Calculated properties

Formula; Case; Functional; Thickness between the outermost atoms [Å]
H₂CoO₂; 2D slab, uud state; GGA-PBEsol; 4.089